{"formula": "TaIr5", "sg": "Cmmm", "case": "+1.5% biaxial strain in the (001) plane", "xc": "LDA (VWN)", "DOS within ~0.2 eV of EF [states/eV per atom]": 0.651}
{"formula": "HfPdCuIn", "sg": "F-43m", "xc": "HISS", "DOS within ~0.2 eV of EF [states/eV per atom]": 0.267, "average Fermi velocity [10⁵ m/s]": 6.584}
{"formula": "VMoSi", "sg": "Ima2", "xc": "LDA (VWN)", "DOS within ~0.2 eV of EF [states/eV per atom]": 0.955}
{"formula": "yttrium rhodium nickel boride YRh2NiB", "sg": "P4/mmm, No. 123", "xc": "r2SCAN+rVV10", "DOS within ~0.2 eV of EF [states/eV per atom]": 0.062}
{"formula": "MoZn8", "sg": "I4/mmm", "xc": "PBEsol", "DOS within ~0.2 eV of EF [states/eV per atom]": 0.412, "modulus of rigidity (Hill average) [GPa]": 50.54, "aggregate Young's modulus Y (VRH) [GPa]": 132.8, "C11 [GPa]": 186.7, "C12 [GPa]": 69.14, "C13 [GPa]": 96.47}
{"formula": "Zr-Cu-Sn compound Zr2CuSn", "sg": "P4/mmm, No. 123", "xc": "HSE12s", "DOS within ~0.2 eV of EF [states/eV per atom]": 0.689, "average Fermi velocity [10⁵ m/s]": 3.671, "modulus of rigidity (Hill average) [GPa]": 40.86, "aggregate Young's modulus Y (VRH) [GPa]": 109.0, "C11 [GPa]": 143.7, "C12 [GPa]": 79.87}
{"formula": "ordered Zr1.5Ti0.5PS2", "sg": "Pm, No. 6", "xc": "HSE06+D3(BJ)", "DOS within ~0.2 eV of EF [states/eV per atom]": 0.312}
{"formula": "La-Ni-Ga compound La2NiGa", "sg": "Amm2, No. 38", "case": "on the lattice of La2PtGa", "xc": "HSE06", "DOS within ~0.2 eV of EF [states/eV per atom]": 0.898, "average Fermi velocity [10⁵ m/s]": 2.789}
{"formula": "Zr-Pt-Pd-In compound ZrPtPdIn", "sg": "F-43m, No. 216", "xc": "HSE03", "DOS within ~0.2 eV of EF [states/eV per atom]": 0.534, "average Fermi velocity [10⁵ m/s]": 5.063, "modulus of rigidity (Hill average) [GPa]": 37.59, "aggregate Young's modulus Y (VRH) [GPa]": 104.7, "C11 [GPa]": 185.0, "C12 [GPa]": 151.7}
{"formula": "CeTeCl", "sg": "P4/nmm", "xc": "PBEsol+SOC", "DOS within ~0.2 eV of EF [states/eV per atom]": 2.833, "maximum atom-resolved spin moment [μB]": 0.883, "largest magnitude of the atomic orbital moment μL [μB]": 1.089}
{"formula": "Rh-Ir compound Rh3Ir", "sg": "Pm-3m, No. 221", "case": "+3% uniaxial strain along [001]", "xc": "LDA+SOC", "DOS within ~0.2 eV of EF [states/eV per atom]": 1.294, "average Fermi velocity [10⁵ m/s]": 4.685}
{"formula": "nickel silver nitride Ni3AgN", "sg": "Pm-3m, No. 221", "case": "+3% biaxial strain in the (001) plane", "xc": "LDA (VWN)", "DOS within ~0.2 eV of EF [states/eV per atom]": 1.084, "maximum atom-resolved spin moment [μB]": 0.000}